Calculated properties

antipolar Pbca HfO₂ (010) slab in vacuum (6 cation layers), planes indexed in a 10.0 × 5.2 × 5.0 Å lattice, strained by -1.5% along both in-plane axes, bare surfaces by PBEsol in Quantum ESPRESSO on r2SCAN+rVV10 geometries (remark: not checked against measurements) => E_surf (mean of both faces, relative to the equally strained crystal) 1.9 J m⁻²
freestanding Hf₀.₅Zr₀.₅O₂ membrane with (111) faces and 5 cation layers, derived from the monoclinic P21/c polymorph, Hf/Zr in alternate layers, double-sided adsorption, 3 H₂O per side, cell area 49 Å² by r2SCAN on r2SCAN+rVV10 geometries (remark: the same calculation in r2SCAN+rVV10 missed its lab check) => E_surf (mean of both faces, relative to the crystal and free H2O at 0 K) 0.0 J m⁻², ΔE_ads per H₂O vs. the bare slab (exothermic if negative) -1.402 eV
antipolar Pbca ZrO₂ (211) slab in vacuum (2 cation layers), Miller indices referred to a 10.1 × 5.3 × 5.1 Å cell, clean surface by r2SCAN+rVV10 (remark: not checked against measurements; it may have no barrier to the lower form; only metastable) => E_surf (mean of both faces) 1.5 J m⁻², E_rel (reference: bulk monoclinic P21/c) 1061.6 meV per cation, E_rel with respect to the lowest minimum located for this film 8 meV per cation, magnitude of the vacuum-level offset between the two faces 0.00 eV